Calculations on BeHg3Se4 (space group No. 215) with DFT-r2SCAN yield an elastic shear modulus of 20 GPa and a Young's modulus of 53 GPa.
With DFT-HSE06, we obtain for PdTb2O4 (space group No. 64) (remark: 4f levels left out) a calculated min. direct gap of 1.97 eV.
Calculations on In2Si2O7 (indium disilicate) (space group No. 12) with DFT-HSE06 yield a formation energy from the elements of -2.35 eV per atom.
Calculations on Ag2CaO4 (space group No. 88) with r²SCAN+U yield an incompressibility of 111 GPa.